Computed values

- wurtzite GaN, Mn incorporated on the Ga sublattice paired with B incorporated on the Ga sublattice, charge +2, spin 1, about Cs symmetry, nucleus: Mn with 4 N at 1.69 to 1.85 Å, part of the defect and with the most spin: r2SCAN on HSE06 geometries (remark: transition-metal guests' couplings missed their lab check; the orbital term is left out, and may be large) ⁵⁵Mn Fermi contact parameter -59.8 MHz, A$_{aniso}$(⁵⁵Mn) (A∥ = A$_{iso}$ + 2A_aniso) -26.9 MHz